DFT results

Crystal & Space group & System & Method & Remark & Electron effective mass m* [mₑ] & observed \\
\hline
Cd$_{2}$Zn$_{2}$S$_{3}$Se & P3m1 & +2.4% uniaxial strain along [1-100] & PBE+D3(BJ) & - & 0.14 & - \\
potassium iodide & Fm$\bar{3}$m & at 4.5 GPa & r²SCAN & - & 0.46 & KI (Fm-3m) at ambient pressure: electron mass = 0.536 m_e (polaron mass, cyclotron resonance) \\
Al3PAs2 & Imm2 & - & PBEsol & doubtful & 0.31 & - \\
defect chalcopyrite mercury gallium selenide & - & -1% biaxial strain in the (110) plane & r²SCAN & - & 0.14 & - \\
θ-alumina & - & -1.6% biaxial strain in the (001) plane & SCAN & - & 0.40 & - \\
TiGe3O8 & Immm & - & PBEsol & doubtful & 1.13 & - \\
CaLa2ZrO6 & P21/c & - & PBE & doubtful & 1.07 & - \\
Lu$_{2}$GaAlO$_{6}$ & R3 & - & PBE & - & 0.38 & - \\
K2AgAlCl6 & Fm-3m & - & PBE & - & 0.32 & - \\
Pb$_{2}$ZrSnO$_{6}$ & Amm2 & -0.75% biaxial strain in the (100) plane & PBE & - & 0.31 & - \\
Na$_{3}$V$_{6}$N$_{11}$ & P4bm & +3.6% biaxial strain in the (100) plane & r²SCAN+D3(BJ) & - & 1.85 & - \\
MgZnSc$_{4}$O$_{8}$ & F$\bar{4}$3m & on the lattice of MgZnIn4O8 & PBEsol & - & 0.47 & - \\